{"formula": "Tm₃Zr", "sg": "P6₃/mmc, hexagonal", "xc": "r2SCAN", "remark": "4f moments left out", "magnetic moment [Bohr magnetons per atom]": 0.41}
{"formula": "AlCe₂O₆V", "sg": "P2₁/c, monoclinic", "xc": "r²SCAN+U", "shear elastic modulus [GPa]": 94, "modulus of elasticity in tension [GPa]": 241}
{"formula": "(001)-oriented Al₄FeMn₃ surface", "sg": "P4/mmm, tetragonal", "xc": "r2SCAN", "surface energy per unit area [J m⁻²]": 2.11}
{"formula": "(103)-oriented SnTi₄ surface", "sg": "Imma, orthorhombic", "xc": "r2SCAN", "surface energy per unit area [J m⁻²]": 1.85}
{"formula": "CaO₅V₃", "sg": "P2₁/m, monoclinic", "xc": "r²SCAN+DMFT at 600 K, paramagnetic", "maximum root-mean-square z component of the instantaneous local moment in DMFT [μ_B]": 2.97, "largest long-lived local moment along one axis in paramagnetic DMFT [μ_B]": 2.88}
{"formula": "As₄Ni₄Ti₃", "sg": "P4̄3m, cubic", "case": "double counting: fixed, bands: r2scan, kelvin: 600", "xc": "r²SCAN+DMFT at 600 K with a fixed double counting", "relative DMFT spectral weight of the magnetic ions at the poorer gap edge (taken as 0 for no gap or a gap set by a wide band) [%]": 0.00}
{"formula": "(011̄1)-oriented Ba₂H₆Mg surface", "sg": "P3̄m1, trigonal", "xc": "r²SCAN+rVV10", "surface energy per unit area [J m⁻²]": 0.63}
{"formula": "TiVW₂", "sg": "Fm3̄m, cubic", "xc": "r2SCAN", "magnetic moment [Bohr magnetons per atom]": 0.00}